Calculated properties

Compound; Space group; Theory; Bulk modulus B_0 [GPa]
Au3 Li1 Lu4; P4/mmm; DFT-PBEsol; 73
Ca1 Sn3 Te4; Pm3̄m; DFT (LDA); 50
Ru3 W5; Pm; DFT-PBEsol; 320
Cd2 Ge1 La1 Sn1; I4mm; PET-OMat-S (machine-learned potential); 57